First-principles data

tetragonal Y5Ru4Rh (P4/mmm) was studied in r2SCAN, where its K_0 equals 119 GPa. Within r2SCAN, Ba5Ti2N6 (P-1) is found to have a K_0 of 64 GPa. Within r2SCAN, tetragonal HfTi3Zn2 (P4mm) is found to have a K_0 of 120 GPa. Within r2SCAN, Ag2InGaO4 (P-3m1) is found to have a K_0 of 139 GPa. Within r²SCAN+rVV10, rhombohedral K2YInCl6 (R3) is found to have a K_0 of 17 GPa. orthorhombic Li4GeS4 (Pnma) was studied in r2SCAN, where its K_0 equals 35 GPa. tetragonal AgGa2 (P4/mmm) was studied in r2SCAN, where its K_0 equals 73 GPa. Within r2SCAN, YBiV2O8 (I-4m2) is found to have a K_0 of 131 GPa. Within r2SCAN, orthorhombic ErScS3 (Pnma) is found to have a K_0 of 82 GPa. Within r²SCAN+rVV10, triclinic C12H12AgK5N2O22S4 (P-1) is found to have a K_0 of 30 GPa. Y2CuGe2O8 (Cm) was studied in r2SCAN, where its K_0 equals 106 GPa. Within r2SCAN, cubic V6InAl (Pm-3) is found to have a K_0 of 117 GPa. Cs3AuO (P63/mmc) was studied in r²SCAN+rVV10, where its K_0 equals 14 GPa. Within r2SCAN, rhombohedral Zr6AlN (R-3) is found to have a K_0 of 112 GPa. Within r2SCAN, Sr2Zn4SnGe3 (P-4m2) is found to have a K_0 of 62 GPa. LTT Pr2NiO4 was studied in r²SCAN+U, where its K_0 equals 142 GPa.